We ran hybrid DFT (HSE06) on a Mn_{Ga}-Nᵢ pair in wurtzite gallium mononitride (charge +1, spin 2, about Cs symmetry, nucleus: Ga with 4 N at 1.89 to 1.91 Å, 3.54 Å from the atom with the most spin) (remark: a state with opposed spins is lower; not HSE06's ground state; the isotropic part lacks core polarization) and found that its gallium-69 hyperfine parameter along the principal axis of weakest coupling is -12.9 MHz, its ⁶⁹Ga principal hyperfine coupling constant (second largest in magnitude) is -13.1 MHz and its largest-magnitude principal value of the ⁶⁹Ga hyperfine tensor is -17.3 MHz.